r2SCAN meta-GGA run on tetragonal ordered BeSe₀.₅S₀.₅ (space group P4̄m2, #115), evaluated at temperature T = 600 K finished: lattice thermal conductivity (a) = 39 W/(m K), lattice thermal conductivity (b) = 39 W/(m K), lattice thermal conductivity (c) = 27 W/(m K)
r2SCAN meta-GGA run on rhombohedral Cm₆HfO₁₂ (space group R3̄, #148), evaluated at temperature T = 600 K finished: lattice thermal conductivity = 2.8 W/(m K), isotopically pure lattice thermal conductivity = 2.8 W/(m K), lattice thermal conductivity in 100 nm grains = 2.1 W/(m K), lattice thermal diffusivity = 1.1 mm²/s, isochoric heat capacity = 2.71 MJ/(m³ K), heat capacity weighted anharmonic linewidth percent of frequency = 4.9